Calculated properties

[PET-OMat-S (machine-learned potential)] Y3Mg8Ca [#156], neutral Y vacancy (next to 3 Ca, 12 Mg and 1 Y), 36-atom simulation cell, with respect to the elemental phases: defect formation enthalpy ΔHf = 1.3 eV
[r²SCAN] Pt2MoSi2Ge [#26]: volume per atom = 15 A^3/atom
[r²SCAN] InRh3 [#139], Tl replacing In, on 1 of 8 sublattice sites: electronic density of states near the Fermi level (within about 0.4 eV) = 0.985 states/eV per atom
[HSE] Pb4SSe3 [#11]: computed Eg (direct) = 0.788 eV